Simulation summary

## CsLiTa2O6 (P4/mmm)
GGA-PBE results
remark: doubtful: it includes the strain energy of another functional's geometry
energy of formation: -2.5 eV/atom

## GaB3P4 (Amm2, orthorhombic), ordered Imm2 structure
GGA-PBE results
remark: doubtful: it includes the strain energy of another functional's geometry
energy of formation: -0.2 eV/atom

## ScB3P4 (Amm2, orthorhombic)
rVV10 results
energy of formation: 0.2 eV/atom

## MgLaInO4 (I4mm, tetragonal)
DFT-LDA results
remark: doubtful: it includes the strain energy of another functional's geometry
energy of formation: -2.6 eV/atom

## TaNbP2 (R-3m)
MACE-MPA-0 (machine-learned potential) results
energy of formation: -0.5 eV/atom

## Mo2V2S5Se3 (P3m1, trigonal)
PBE+D3(BJ) results
energy of formation: -0.9 eV/atom

## Sc2Ta2Al3 (P6/mmm)
GGA-PBEsol results
energy of formation: -0.3 eV/atom

## YIn4N5 (I4/m, tetragonal)
GGA-PBEsol results
remark: doubtful: it includes the strain energy of another functional's geometry
energy of formation: -0.2 eV/atom

## CaMn4Al8 (I4/mmm, tetragonal)
GGA-PBE results
energy of formation: -0.3 eV/atom

## Pd2InSb (P4/mmm, tetragonal)
GGA-PBEsol results
energy of formation: -0.4 eV/atom

## GaAlPSb (P3m1, trigonal)
GGA-PBE results
energy of formation: -0.3 eV/atom

## FeCoNi (P3m1)
GGA-PBEsol results
energy of formation: 0.0 eV/atom